HSE06 gives NaBeAs (space group P6₃/mmc, No. 194) a calculated least direct gap of 2.17 eV and a calculated band gap with spin-orbit coupling of 1.89 eV.
r2SCAN+U predicts that CaMg₄O₂(AsO₄)₂ (space group P1̄, No. 2) (no spin) has a calculated least direct gap of 2.82 eV.